First-principles data

formula & symmetry & system & method & remark & result \\
\hline
CoSi2 (cobalt disilicide) & Fm-3m, No. 225 & fluorite-type structure, under a constant hydrostatic pressure of 4 GPa, in shear on (001) along [110], other stresses relaxed, stress and strain counted from the hydrostatic state & r2SCAN & the structure may change to another form before the highest stress; past the first instability in r2SCAN & shear-induced dilatation at 14.9% shear strain 0.6 %; shear-induced dilatation at 15.8% shear strain 0.7 %; shear-induced dilatation at 16.6% shear strain 0.8 %; shear-induced dilatation at 17.5% shear strain 0.9 %; shear-induced dilatation at 21% shear strain 1.2 %; shear-induced dilatation at 24.5% shear strain 1.6 % \\
NiAl (nickel monoaluminide) & Pm-3m, No. 221 & under uniaxial tension along [211], all other stress components relaxed & r2SCAN & - & ΔV/V_0 at 1% tensile strain 0.4 %; ΔV/V_0 at 2.5% tensile strain 1.0 %; ΔV/V_0 at 5% tensile strain 2.0 %; ΔV/V_0 at 7.5% tensile strain 2.8 %; ΔV/V_0 at 10% tensile strain 3.5 %; ΔV/V_0 at 12.5% tensile strain 4.1 % \\
GaN (gallium(III) nitride) & P63mc, No. 186 & wurtzite, uniaxial tension along [2-1-13], all other stress components relaxed & r2SCAN & - & ΔV/V_0 at 15% tensile strain 7.2 %; ΔV/V_0 at 17.5% tensile strain 8.4 %; ΔV/V_0 at 20% tensile strain 9.6 %; ΔV/V_0 at 21.2% tensile strain 10.4 %; ΔV/V_0 at 22.5% tensile strain 15.3 % \\
Si (elemental silicon) & Fd-3m, No. 227 & periodically ordered alloy containing 1 As_Si per 32 Si lattice sites, neutral Si31As supercell, space group I-43m, (111)[11-2] shear, all other stress components relaxed & r2SCAN & - & shear-induced dilatation at 21% shear strain -1.4 %; shear-induced dilatation at 24.5% shear strain -1.9 %; shear-induced dilatation at 28% shear strain -2.6 %; shear-induced dilatation at 31.5% shear strain -3.4 %; shear-induced dilatation at 35% shear strain -4.4 %; shear-induced dilatation at 38.5% shear strain -5.3 % \\